crystal & space group & system & theory & remark & result \\
\hline
missing oxygen atom near the interface of o-Hf$_{0.5}$Zr$_{0.5}$O$_2$(100) on a-SiO$_2$ & - & 5.9 Å into the orthorhombic Hf0.5Zr0.5O2 from interface 1 & hybrid DFT (HSE06) & one site in one model; shallow levels aren't counted & equilibrium defect charge state for E$_F$ at the orthorhombic Hf$_{0.5}$Zr$_{0.5}$O$_2$ VBM 2 e; thermodynamically stable charge state at E$_F$ = E$_{CBM}$ of orthorhombic Hf$_{0.5}$Zr$_{0.5}$O$_2$ -2 e \\
Mo(NH$_3$)I$_2$* → Mo(NH$_3$)I* + I* on the Mo/N-terminated β-Mo$_2$N(001) surface & - & - & rev-vdW-DF2 & this method puts whole depositions too far uphill & reaction energy E$_{rxn}$, non-interacting separate adsorbates -0.28 eV \\
interstitial H in amorphous In-Ga-Zn oxide (In:Ga:Zn = 1:1:4) & - & 156-atom sample no. 1 & r2SCAN + transition-state theory & a learned potential made the glass; the activation energy is too high, to judge by measurements & log10 D (cm²/s) at 100 °C, q = +1 -14.9; log10 D (cm²/s) at 200 °C, q = +1 -12.1; log10 D (cm²/s) at 300 °C, q = +1 -10.3 \\
zirconium mononitride & Fm-3m & vacancy-mediated migration of Ca, on Zr's site, paired with a vacancy of Zr, rich limits set by the pure elements or spontaneous vacancies, ignoring other compounds & PBEsol on r2SCAN geometries & the same calculation in r2SCAN missed its lab check; diffusion in real samples may be far faster & E$_a$ for diffusion, equilibrium c$_v$, Zr-rich 7.57 eV; E$_a$ for diffusion, equilibrium c$_v$, N-rich 4.59 eV \\
a-InGaZnO (In:Ga:Zn = 3:2:1) & - & O atom (bonded to 2 In and 1 Ga at 1.85 to 2.10 Å), defect-free, quenched sample 4 & LAK on r2SCAN geometries & such values missed their lab check; a learned potential made the glass & ¹⁷O quadrupole coupling constant (C_Q) 5.31 MHz \\
a-InGaZnO (In:Ga:Zn = 3:1:2) & - & O atom (bonded to 2 In and 2 Zn; 3.16 Å from the defect) at interstitial H (charge +1; as a hydroxyl; nearest metals Zn at 2.5 Å, In at 2.5 Å, In at 2.8 Å, In at 2.9 Å and Ga at 2.9 Å) & HSE06 on r2SCAN geometries & such values missed their lab check; a learned potential made the glass & ¹⁷O quadrupole coupling constant (C_Q) -3.11 MHz \\
4H-carborundum & P6$_3$mc & P-O pair (P$_\text{Si}$–O$_\text{i}$), 4H polytype, charge -1, Cs symmetry, local vibrational mode: the highest of 5, mostly of atoms other than the defect's O and P, in a phonon gap & DFT (r2SCAN) & its lab check passed, but had no case like this & wave number within the harmonic approximation 700 cm⁻¹; harmonic frequency with ¹³C replacing one ¹²C atom 1.91 Å from the defect's P 684 cm⁻¹ \\
molybdenum monophosphide & P-6m2 & Ti solute, rich limits set by the pure elements or spontaneous vacancies, ignoring other compounds & DFT (r2SCAN) & this method missed its lab check; this route is in doubt & Mo-rich equilibrium activation enthalpy of diffusion via V_Mo, with its most stable site as the zero of energy 6.27 eV; activation energy for Mo-vacancy-mediated diffusion at equilibrium under P-rich conditions, referenced to the most stable site 4.86 eV \\
amorphous Ga$_2$O$_3$ & - & O atom (neighbours Ga at 1.86 Å (which has 5 O), Ga at 1.88 Å (4 O), Ga at 2.01 Å (4 O); 2.1 Å from the defect) at an O vacancy (charge +2; the missing O was bonded to 3 Ga; nearest metals Ga at 1.9 Å, Ga at 2.2 Å, Ga at 2.9 Å, Ga at 3.0 Å and Ga at 3.2 Å) & LAK on r2SCAN geometries & such values missed their lab check; a learned potential made the glass; includes a lasting rearrangement of the glass & ¹⁷O quadrupole coupling constant (C_Q) 4.97 MHz; η (EFG) 0.50 \\
a-GaZnO (Ga:Zn = 1:5) & - & Zn atom (bonded to 4 O; 2.57 Å from the defect) at interstitial H (charge -1; as a hydroxyl; nearest metals Zn at 2.3 Å, Zn at 2.3 Å, Zn at 2.4 Å, Zn at 2.6 Å and Zn at 2.9 Å) & DFT (r2SCAN) & not checked against measurements; a learned potential made the glass; it may ionize in a larger cell; metals trap two of the electrons, and in HSE06 such forms are almost never as stable as charge +1; includes a lasting rearrangement of the glass; without the cell's charged background, about 0.2 eV higher per unit of positive charge; with the core hole its sign may differ & initial-state chemical shift of the Zn 1s binding energy from its mean in the defect-free film 0.00 eV; initial-state zinc 1s core-electron binding energy minus that of the same atom without the defect -0.03 eV \\
amorphous GeS2 & - & one CO2 molecule & r2SCAN on r2SCAN+rVV10 geometries & not checked against measurements; a learned potential made the glass; in some cells a structure isn't fully relaxed, or the barrier is only a lower bound for its path & median E$_a$ for diffusion (highest transition state on the easiest route through the glass vs. the most stable site, n = 5 cells) 0.76 eV \\
rutile GeO2 & P42/mnm & W on Ge's site, charge +1, spin 1/2, about D2h symmetry & PBEsol on HSE06 geometries & - & total net spin on germanium atoms 0.09 electrons; total net spin on oxygen atoms 0.22 electrons; total net spin on tungsten atoms 0.69 electrons \\